Within r2SCAN+rVV10, Cs2SnIBr5 [I4mm] is found to have a conduction-band effective mass of 0.35 mₑ.
Within r2SCAN+U, CaAgCoF6 [Cc] is found to have a conduction-band effective mass of 25.00 mₑ.
ThS2Br2 [C2/m] was studied in r2SCAN+rVV10, where its conduction-band effective mass equals 3.00 mₑ.
Mg3Si4O10(O2) [Cc] was studied in r2SCAN+rVV10, where its conduction-band effective mass equals 6.90 mₑ.
Within r2SCAN meta-GGA, Pb2PuO5 [C2/m] is found to have a conduction-band effective mass of 6.40 mₑ.
Within r2SCAN meta-GGA, Lu5GaS9 [P-1] is found to have a conduction-band effective mass of 0.59 mₑ.
Cr4OF11 [P2] was studied in r2SCAN+U, where its conduction-band effective mass equals 4.30 mₑ.
Within r2SCAN+rVV10, ZrTiS4 [P-3m1] is found to have a conduction-band effective mass of 1.00 mₑ.